Simulation summary

With an NMR calculation (GIPAW in r²SCAN-L, calibrated on measured shifts), we obtain for GeNa3O12Si3Ta (No. 206) (element: Si) an average δ(²⁹Si) of -97 ppm.